Simulation summary

1. intermediate 2 for H$_2$O$_2$ oxidation of the Ge-Se bond of GeH$_2$(OH)-SeGeH$_3$ (GeSe cluster model) in aqueous solution, 3 further explicit waters, etchant at 1 mol/L, multistep oxidation; at this point: with the bond whole after the oxidant has split: ωB97M-V/SMD//B3LYP-D4 bond order (Wiberg) of the Ge–Se linkage to the departing fragment 0.80, IAO charge on the central Ge atom 0.86 e, IAO charge on the leaving Se 0.58 e